First-principles data

| Formula | Symmetry | Functional | Remark | E$_{f}$ [eV atom⁻¹] | measured |
|---|---|---|---|---|---|
| Pd$_{3}$Se$_{4}$ | C2/m, #12 | r2SCAN+SOC | doubtful: it includes the strain energy of another functional's geometry | -0.32 | - |
| ordered ZrCuAl$_{0.25}$Ga$_{0.75}$ | P$\bar{4}$3m, #215 | LDA | doubtful: it includes the strain energy of another functional's geometry | -0.40 | - |
| ordered Al₁.₅Ga₀.₅SeSTe | P1, triclinic | HSE | - | -0.86 | - |
| CaTaGe | P4/nmm, #129 | r2SCAN+SOC | doubtful: it includes the strain energy of another functional's geometry | -0.48 | - |
| Ta$_{4}$W$_{3}$Ir | Pmmm, #47 | LDA | doubtful: it includes the strain energy of another functional's geometry | -0.22 | - |
| Fe$_{13}$Co$_{2}$Ir | P4/mmm, #123 | HSE | - | -0.17 | - |
| Cs$_{2}$SrSn$_{2}$S$_{4}$ | C2/m, #12 | HSE | - | -1.18 | - |
| Sc$_{4}$ZrNi$_{5}$ | P4/mmm, #123 | HSE | doubtful: it includes the strain energy of another functional's geometry | -0.46 | - |
| CsSnF3 | Pnma | GGA-PBEsol | - | -2.52 | - |
| ordered Ba$_{1.5}$Ca$_{0.5}$AuO$_{2}$Cl | Pm, #6 | HSE | - | -2.14 | - |
| Mn$_{7}$FeB$_{8}$ | Cm, #8 | r²SCAN | doubtful: it includes the strain energy of another functional's geometry | -0.44 | - |
| Sb4SeTe5 | R3m | LDA | doubtful: it includes the strain energy of another functional's geometry | -0.12 | - |
| RuAg$_{6}$IrPd | Imm2, #44 | TM | doubtful: it includes the strain energy of another functional's geometry | 0.34 | - |
| Y$_{3}$RhIn$_{2}$Al$_{3}$ | P$\bar{6}$2m, #189 | r2SCAN+SOC | - | -0.76 | - |
| Mg$_{2}$RhNiSb$_{2}$ | Ibam, #72 | HSE | doubtful: it includes the strain energy of another functional's geometry | -0.56 | - |
| C40 CrSi2 | P6222 | rSCAN | doubtful: it includes the strain energy of another functional's geometry | -0.23 | formation enthalpy = -80 kJ/mol (298 K) |